DFT results

HSE06 gives an As vacancy in cubic AsGa (charge 0, spin 1/2, about Cs symmetry, nucleus: As with 4 Ga at 2.44 to 2.48 Å, 2.48 Å from the atom with the most spin, mean of 2 alike) (remark: this charge is never the stable one; the sign means little, as η is near 1) a C_Q(⁷⁵As) of 21.3 MHz and a η of 0.90.